Calculated properties

At the HSE06 level, SbAsSe3 (Pnma) shows a computed least direct gap of 0.98 eV and a computed band gap with spin-orbit coupling of 0.89 eV.
According to r2SCAN, Ca₂NiRh₃ (R3̄m) has a volume of 17 Å³ per atom.
At the r2SCAN+rVV10 level, the (100) surface of Li6CaCl8 (Fm-3m) (remark: from the mean of two faces 0.6 eV apart) shows a semilocal electron affinity of 0.36 eV and a semilocal ionisation energy of 7.23 eV.
At the r2SCAN+U level, Sr₁₃Mn₈O₃₀ (P1̄) shows an energy of a vacancy of O in a face of 0.46 eV.
According to r2SCAN, MgIrSi(100) surface (Pnma) has a work function of 3.5 eV.
According to r2SCAN+rVV10, Hf₂CSe MAX phase has a bulk modulus of 173 GPa.
According to r2SCAN, with faces that a learned potential relaxed and DFT didn't, Hf2Co21B6 (Fm-3m) has a formation energy of a 5 nm particle, from slabs that a learned potential relaxed and DFT didn't of 0.012 eV per atom.
According to r2SCAN, Li3Pd13 (Amm2) has a magnetic moment of 0.0 μB per atom.